formula & space group & system & theory & result \\
\hline
K3ZrTa2O9 & P-3m1 & - & mBEEF & D(E) averaged from about 0.4 eV below to about 0.4 eV above E$_F$ 0.416 states/eV per atom \\
Ca$_2$AgZn$_5$ & #11 & neutral interstitial silver, supercell of 32 atoms & DFT-PBEsol & D(E) averaged from about 0.4 eV below to about 0.4 eV above E$_F$ 0.464 states/eV per atom \\
YCu6O8Cl & Fm-3m & Ni substituting for Cu, 1 in 12 & hybrid DFT (HSE06) & D(E) averaged from about 0.4 eV below to about 0.4 eV above E$_F$ 0.346 states/eV per atom \\
Sr$_2$Cu$_4$GeAs$_3$ & #21 & - & DFT (r2SCAN) & D(E) averaged from about 0.4 eV below to about 0.4 eV above E$_F$ 0.304 states/eV per atom \\
Ti$_3$Nb$_2$Al$_2$C$_3$ & #166 & neutral carbon monovacancy (next to 3 Nb and 3 Ti), supercell of 40 atoms & DFT (r2SCAN) & D(E) averaged from about 0.4 eV below to about 0.4 eV above E$_F$ 0.385 states/eV per atom \\
Co$_2$In$_3$ & #164 & - & DFT-PBEsol & D(E) averaged from about 0.4 eV below to about 0.4 eV above E$_F$ 1.004 states/eV per atom; maximum local spin moment 0.350 μ_B \\
Ag5Cu4 & R3 & - & DFT-PBEsol & D(E) averaged from about 0.4 eV below to about 0.4 eV above E$_F$ 0.284 states/eV per atom \\
TiRhAs & P31m & neutral As vacancy (next to 6 Rh and 3 Ti), 27-atom cell & rev-vdW-DF2 & D(E) averaged from about 0.4 eV below to about 0.4 eV above E$_F$ 0.780 states/eV per atom \\